First-principles data

When an O vacancy (charge +2; 1.0 Å into the amorphous InGaZn4O7 from the interface; nearest its centre are Zn at 2.1 Å, O at 2.6 Å and O at 2.8 Å) in a stack of non-crystalline Al2O3 layer over a non-crystalline InGaZn4O7 underlayer is calculated with PBEsol on HSE06 geometries (remark: atoms' shifts narrowly missed their lab check; one small model of the interface; includes a wider rearrangement of the stack), the initial-state contribution to the defect-induced Al 2p binding-energy shift of an atom 3.1 Å from the defect's center is 0.37 eV, the initial-state contribution to the defect-induced O 1s binding-energy shift ΔEB of an individual atom 3.1 Å from the defect center (algebraically lower of 2 distinct shifts at that distance) is 0.26 eV, the defect-induced O 1s XPS binding energy shift in the initial-state approximation for the one atom of the higher-valued of 2 types located 3.1 Å from the center of the defect is 0.39 eV, the mean initial-state O 1s core-electron binding energy shift (ΔCEBE) induced by the defect on 2 atoms lying 3.2 Å from its centre is 0.18 eV, the initial-state contribution to the defect-induced Ga 2p binding-energy shift of an atom 3.2 Å from the defect's center is 0.11 eV and the initial-state contribution to the defect-induced O 1s binding-energy shift of an atom 3.3 Å from the defect's center is 0.10 eV. When an O vacancy (charge +2; 2.1 Å into the amorphous Al2O3 from the interface at the C face (000-1) of 4H-SiC; nearest its centre are Al at 1.7 Å, O at 1.9 Å and Al at 2.0 Å) in a stack of Al2O3 layer on the 4H-SiC(0001) surface is calculated with PBEsol on HSE06 geometries (remark: atoms' shifts narrowly missed their lab check; one small model of the interface; includes a wider rearrangement of the stack), the initial-state contribution to the defect-induced Al 2p binding-energy shift of an atom 3.2 Å from the defect's center is 0.61 eV, the initial-state contribution to the defect-induced O 1s binding-energy shift ΔEB of an individual atom 3.4 Å from the defect center (algebraically lower of 2 distinct shifts at that distance) is 0.08 eV, the defect-induced O 1s XPS binding energy shift in the initial-state approximation for the one atom of the higher-valued of 2 types located 3.4 Å from the center of the defect is 0.48 eV, the initial-state contribution to the defect-induced O 1s binding-energy shift of an atom 3.5 Å from the defect's center is 0.43 eV and the initial-state contribution to the defect-induced Al 2p binding-energy shift of an atom 3.5 Å from the defect's center is 1.33 eV.